Calculated properties

Q: What does r2SCAN+rVV10 with HSE06 band edges give for Rh on Bi's site in rhombohedral Bi2Se3 (R-3m) (with the pure elements as reservoirs) (remark: not checked against measurements)?
A: The formation energy with the Fermi level at midgap is 0.75 eV and the equilibrium charge state for a mid-gap Fermi level is 0.00 e.

Task: estimate the r2SCAN with HSE06 band edges result for a Ce-for-Ta substitution in anosovite-type Ta3N5 (at the 4c position, 6 × N at ⟨d⟩ = 2.08 Å, Δμ = 0 for every species exchanged, relative to its elemental phase) (remark: not checked against measurements).
Answer: formation energy with the Fermi level at midgap 0.81 eV and equilibrium charge state for a mid-gap Fermi level -1 e